First-principles data

optB88-vdW run on ordered Ge0.25Si0.75O2 in Immm, orthorhombic, (010) biaxial strain, ε = -1.5% finished: hole mass (harmonic mean over directions) = 1.319 m_e